Task: estimate the r2SCAN+rVV10 and r2SCAN result for Au2BaGeSe3S (#1).
Answer: maximum energy harvesting figure of merit 0.97 GPa